DFT results

* cubic Gd₆Zn₂₃ in Fm-3m: r2SCAN meta-GGA bulk elastic modulus 81 GPa
* monoclinic Rb₂CeScSe₄ in P2/m: r²SCAN+rVV10 m_e* (DOS) 0.88 m_e, conduction-band effective DOS at 300 K 2.1e+19 cm^-3, ΔE to next CB (same spin) 0.07 eV, ΔE from CBM to opposite-spin CBM 0.05 eV, hole density-of-states effective mass 14 m_e, N_v at 300 K 1.4e+21 cm^-3
* rocksalt strontium monoselenide: r²SCAN+rVV10 shifted to the HSE06 gap refractive index in the long-wavelength limit 2.17, electronic contribution to the dielectric constant 4.70, refractive index at 589 nm 2.27, Abbe number 15, direct absorption onset at α = 1 μm⁻¹ 3.71 eV, calculated E_onset − E_g 0.64 eV; vs measured: refractive index = 2.22 (at 589 nm), electronic permittivity = 4.8 (rock-salt)
* CsRb2CuO2 in I4/mmm: r²SCAN+rVV10 m_e* (DOS) 0.50 m_e, conduction-band effective DOS at 300 K 8.9e+18 cm^-3, energy separation between the two lowest conduction bands 1.25 eV, hole effective mass 5.2 m_e, hole density-of-states effective mass 8.2 m_e, N_v at 300 K 5.9e+20 cm^-3
* orthorhombic ZnMnO(AsO₄) in Pnma: r²SCAN+U Mn magnetic moment 3.37 μ_B
* monoclinic Pd₅Sb in C2/m: r2SCAN meta-GGA ε″ (interband, 3 eV) 9.8, ε″ (interband, 5 eV) 6.1
* Zn5In in Cmmm: r2SCAN meta-GGA wavelength of the dip in R(λ) 520 nm, R_min at the reflectivity dip 78 %
* rhombohedral Ni₂AuSn₄ in R-3m: r2SCAN meta-GGA d_NN(Ni–Sn) 2.60 Å, d_NN(Ni–Au) 2.65 Å